Relaxed structures from a DFT study of CH3CH2CH3 adsorbed on Pt(111)

They can include metastable forms and reference structures, such as a clean host or a free molecule. Learned potentials proposed many of the starting structures, and made any amorphous part.

A slab (C3H8Pt76), relaxed in rev-vdW-DF2 with the first 38 atoms held:
87
Lattice="12.1874 0 0 -6.0937 10.5546 0 0 0 25" pbc="T T F"
Pt 0 0 6
Pt 4.811 0.555 6
Pt 9.622 1.111 6
Pt 2.245 1.667 6
Pt 7.056 2.222 6
Pt -0.321 2.777 6
Pt 4.49 3.333 6
Pt 9.301 3.889 6
Pt 1.924 4.444 6
Pt 6.735 5 6
Pt -0.641 5.555 6
Pt 4.169 6.111 6
Pt -3.207 6.666 6
Pt 1.604 7.222 6
Pt 6.414 7.777 6
Pt -0.962 8.333 6
Pt 3.849 8.888 6
Pt -3.528 9.444 6
Pt 1.283 9.999 6
Pt 3.207 0.37 8.283
Pt 8.018 0.926 8.283
Pt 0.641 1.481 8.283
Pt 5.452 2.037 8.283
Pt 10.263 2.592 8.283
Pt 2.886 3.148 8.283
Pt 7.697 3.703 8.283
Pt 0.321 4.259 8.283
Pt 5.132 4.814 8.283
Pt -2.245 5.37 8.283
Pt 2.566 5.925 8.283
Pt 7.377 6.481 8.283
Pt 0 7.036 8.283
Pt 4.811 7.592 8.283
Pt -2.566 8.147 8.283
Pt 2.245 8.703 8.283
Pt -5.132 9.258 8.283
Pt -0.321 9.814 8.283
Pt 4.49 10.369 8.283
Pt 1.607 0.181 10.543
Pt 6.416 0.738 10.546
Pt 11.231 1.294 10.543
Pt 3.853 1.848 10.546
Pt 8.664 2.404 10.541
Pt 1.286 2.961 10.542
Pt 6.097 3.516 10.543
Pt -1.279 4.071 10.543
Pt 3.53 4.628 10.541
Pt 8.342 5.181 10.544
Pt 0.964 5.739 10.543
Pt 5.775 6.293 10.544
Pt -1.602 6.848 10.543
Pt 3.209 7.405 10.543
Pt -4.167 7.957 10.543
Pt 0.644 8.514 10.543
Pt 5.456 9.07 10.544
Pt -1.921 9.626 10.545
Pt 2.891 10.182 10.541
Pt 0.006 0.006 12.839
Pt 4.816 0.554 12.844
Pt 9.632 1.116 12.837
Pt 2.245 1.674 12.832
Pt 7.072 2.235 12.834
Pt -0.314 2.785 12.839
Pt 4.497 3.35 12.834
Pt 9.312 3.897 12.838
Pt 1.931 4.451 12.837
Pt 6.745 5.011 12.839
Pt -0.633 5.561 12.838
Pt 4.177 6.121 12.839
Pt -3.198 6.673 12.839
Pt 1.613 7.226 12.839
Pt 6.422 7.784 12.838
Pt -0.952 8.332 12.838
Pt 3.859 8.894 12.839
Pt -3.525 9.447 12.838
Pt 1.298 10 12.832
H 4.858 0.653 15.068
H 6.9 2.082 15.443
H 4.508 3.121 15.443
H 7.138 0.438 16.084
C 5.058 1.114 16.077
H 3.145 2.172 16.085
C 6.553 1.361 16.211
C 4.218 2.376 16.211
H 4.726 0.349 16.799
H 6.798 1.793 17.195
H 4.367 2.85 17.195

A slab (C3H8Pt76), relaxed in rev-vdW-DF2 with the first 38 atoms held:
87
Lattice="12.1874 0 0 -6.0937 10.5546 0 0 0 25" pbc="T T F"
Pt 0 0 6
Pt 4.811 0.555 6
Pt 9.622 1.111 6
Pt 2.245 1.667 6
Pt 7.056 2.222 6
Pt -0.321 2.777 6
Pt 4.49 3.333 6
Pt 9.301 3.889 6
Pt 1.924 4.444 6
Pt 6.735 5 6
Pt -0.641 5.555 6
Pt 4.169 6.111 6
Pt -3.207 6.666 6
Pt 1.604 7.222 6
Pt 6.414 7.777 6
Pt -0.962 8.333 6
Pt 3.849 8.888 6
Pt -3.528 9.444 6
Pt 1.283 9.999 6
Pt 3.207 0.37 8.283
Pt 8.018 0.926 8.283
Pt 0.641 1.481 8.283
Pt 5.452 2.037 8.283
Pt 10.263 2.592 8.283
Pt 2.886 3.148 8.283
Pt 7.697 3.703 8.283
Pt 0.321 4.259 8.283
Pt 5.132 4.814 8.283
Pt -2.245 5.37 8.283
Pt 2.566 5.925 8.283
Pt 7.377 6.481 8.283
Pt 0 7.036 8.283
Pt 4.811 7.592 8.283
Pt -2.566 8.147 8.283
Pt 2.245 8.703 8.283
Pt -5.132 9.258 8.283
Pt -0.321 9.814 8.283
Pt 4.49 10.369 8.283
Pt 1.605 0.182 10.545
Pt 6.418 0.739 10.543
Pt 11.229 1.292 10.545
Pt 3.852 1.847 10.543
Pt 8.661 2.406 10.541
Pt 1.285 2.959 10.544
Pt 6.096 3.515 10.543
Pt -1.281 4.071 10.543
Pt 3.53 4.624 10.543
Pt 8.341 5.182 10.544
Pt 0.965 5.736 10.543
Pt 5.775 6.291 10.542
Pt -1.6 6.849 10.543
Pt 3.21 7.401 10.542
Pt -4.166 7.959 10.542
Pt 0.646 8.514 10.544
Pt 5.456 9.071 10.546
Pt -1.919 9.626 10.541
Pt 2.889 10.181 10.542
Pt 0.011 0.015 12.845
Pt 4.819 0.562 12.839
Pt 9.624 1.121 12.833
Pt 2.258 1.677 12.838
Pt 7.063 2.228 12.838
Pt -0.313 2.791 12.838
Pt 4.5 3.339 12.838
Pt 9.309 3.894 12.839
Pt 1.933 4.451 12.839
Pt 6.744 5.001 12.839
Pt -0.633 5.562 12.839
Pt 4.177 6.113 12.838
Pt -3.196 6.669 12.838
Pt 1.608 7.225 12.839
Pt 6.425 7.773 12.833
Pt -0.954 8.338 12.838
Pt 3.848 8.888 12.833
Pt -3.513 9.448 12.832
Pt 1.287 10.006 12.838
H 6.046 10.43 15.075
H 6.396 7.959 15.431
H 4.004 8.996 15.434
H 9.857 0.081 16.087
H -4.429 8.903 16.083
C 5.844 9.961 16.079
C 6.684 8.699 16.206
C 4.348 9.712 16.208
H 0.08 0.166 16.809
H 6.533 8.217 17.185
H 4.102 9.272 17.188

A slab (C3H8Pt76), relaxed in rev-vdW-DF2 with the first 38 atoms held:
87
Lattice="12.1874 0 0 -6.0937 10.5546 0 0 0 25" pbc="T T F"
Pt 0 0 6
Pt 4.811 0.555 6
Pt 9.622 1.111 6
Pt 2.245 1.667 6
Pt 7.056 2.222 6
Pt -0.321 2.777 6
Pt 4.49 3.333 6
Pt 9.301 3.889 6
Pt 1.924 4.444 6
Pt 6.735 5 6
Pt -0.641 5.555 6
Pt 4.169 6.111 6
Pt -3.207 6.666 6
Pt 1.604 7.222 6
Pt 6.414 7.777 6
Pt -0.962 8.333 6
Pt 3.849 8.888 6
Pt -3.528 9.444 6
Pt 1.283 9.999 6
Pt 3.207 0.37 8.283
Pt 8.018 0.926 8.283
Pt 0.641 1.481 8.283
Pt 5.452 2.037 8.283
Pt 10.263 2.592 8.283
Pt 2.886 3.148 8.283
Pt 7.697 3.703 8.283
Pt 0.321 4.259 8.283
Pt 5.132 4.814 8.283
Pt -2.245 5.37 8.283
Pt 2.566 5.925 8.283
Pt 7.377 6.481 8.283
Pt 0 7.036 8.283
Pt 4.811 7.592 8.283
Pt -2.566 8.147 8.283
Pt 2.245 8.703 8.283
Pt -5.132 9.258 8.283
Pt -0.321 9.814 8.283
Pt 4.49 10.369 8.283
Pt 1.605 0.183 10.546
Pt 6.42 0.738 10.543
Pt 11.229 1.292 10.546
Pt 3.854 1.849 10.541
Pt 8.663 2.406 10.542
Pt 1.286 2.961 10.543
Pt 6.098 3.516 10.543
Pt -1.281 4.072 10.541
Pt 3.531 4.626 10.544
Pt 8.341 5.184 10.543
Pt 0.964 5.738 10.544
Pt 5.775 6.293 10.543
Pt -1.602 6.85 10.543
Pt 3.21 7.402 10.543
Pt -4.167 7.959 10.543
Pt 0.645 8.515 10.544
Pt 5.456 9.071 10.545
Pt -1.92 9.627 10.542
Pt 2.89 10.18 10.543
Pt 4.822 0.561 12.837
Pt 9.622 1.119 12.832
Pt 2.261 1.68 12.834
Pt 7.063 2.23 12.839
Pt -0.314 2.795 12.835
Pt 4.502 3.342 12.838
Pt 9.307 3.896 12.837
Pt 1.935 4.457 12.838
Pt 6.744 5.006 12.838
Pt -0.633 5.566 12.838
Pt 4.179 6.118 12.839
Pt -3.198 6.671 12.839
Pt 1.612 7.23 12.839
Pt 6.425 7.778 12.838
Pt -0.952 8.339 12.839
Pt 3.852 8.892 12.838
Pt -3.513 9.445 12.832
Pt 1.29 10.006 12.839
Pt -6.089 10.553 12.844
H 0.056 0.119 15.097
H 2.097 1.562 15.412
H -0.3 2.594 15.405
C 0.263 0.607 16.09
H 10.534 1.661 16.089
H -3.748 10.494 16.101
C 1.758 0.864 16.205
C -0.579 1.87 16.199
H 6.034 10.417 16.838
H 2.01 1.327 17.172
H -0.42 2.373 17.166

A slab (C3H8Pt76), relaxed in rev-vdW-DF2 with the first 38 atoms held:
87
Lattice="12.1874 0 0 -6.0937 10.5546 0 0 0 25" pbc="T T F"
Pt 0 0 6
Pt 4.811 0.555 6
Pt 9.622 1.111 6
Pt 2.245 1.667 6
Pt 7.056 2.222 6
Pt -0.321 2.777 6
Pt 4.49 3.333 6
Pt 9.301 3.889 6
Pt 1.924 4.444 6
Pt 6.735 5 6
Pt -0.641 5.555 6
Pt 4.169 6.111 6
Pt -3.207 6.666 6
Pt 1.604 7.222 6
Pt 6.414 7.777 6
Pt -0.962 8.333 6
Pt 3.849 8.888 6
Pt -3.528 9.444 6
Pt 1.283 9.999 6
Pt 3.207 0.37 8.283
Pt 8.018 0.926 8.283
Pt 0.641 1.481 8.283
Pt 5.452 2.037 8.283
Pt 10.263 2.592 8.283
Pt 2.886 3.148 8.283
Pt 7.697 3.703 8.283
Pt 0.321 4.259 8.283
Pt 5.132 4.814 8.283
Pt -2.245 5.37 8.283
Pt 2.566 5.925 8.283
Pt 7.377 6.481 8.283
Pt 0 7.036 8.283
Pt 4.811 7.592 8.283
Pt -2.566 8.147 8.283
Pt 2.245 8.703 8.283
Pt -5.132 9.258 8.283
Pt -0.321 9.814 8.283
Pt 4.49 10.369 8.283
Pt 1.607 0.184 10.546
Pt 6.42 0.739 10.541
Pt 11.228 1.294 10.542
Pt 3.85 1.849 10.545
Pt 8.664 2.406 10.543
Pt 1.287 2.959 10.545
Pt 6.098 3.515 10.543
Pt -1.281 4.073 10.541
Pt 3.531 4.627 10.544
Pt 8.341 5.182 10.543
Pt 0.964 5.738 10.543
Pt 5.775 6.291 10.543
Pt -1.601 6.849 10.544
Pt 3.21 7.403 10.544
Pt -4.168 7.958 10.542
Pt 0.645 8.516 10.543
Pt 5.455 9.068 10.542
Pt -1.92 9.626 10.542
Pt 2.891 10.181 10.544
Pt -0.001 0.001 12.832
Pt 4.827 0.561 12.832
Pt 9.626 1.119 12.838
Pt 2.257 1.682 12.845
Pt 7.065 2.229 12.839
Pt -0.319 2.789 12.832
Pt 4.504 3.346 12.837
Pt 9.309 3.896 12.839
Pt 1.932 4.459 12.837
Pt 6.745 5.007 12.838
Pt -0.633 5.562 12.839
Pt 4.178 6.119 12.839
Pt -3.198 6.669 12.839
Pt 1.612 7.23 12.839
Pt 6.422 7.781 12.839
Pt -0.951 8.337 12.838
Pt 3.854 8.893 12.839
Pt -3.517 9.44 12.833
Pt 1.292 10.006 12.838
H 2.213 1.574 15.038
H 0.176 0.154 15.476
H -3.525 9.671 15.475
H 3.939 0.084 16.073
C 2.024 1.139 16.063
H -0.054 1.815 16.073
C 0.531 0.895 16.219
C -3.227 10.436 16.219
H 2.365 1.924 16.759
H 0.297 0.492 17.218
H -3.362 9.99 17.217
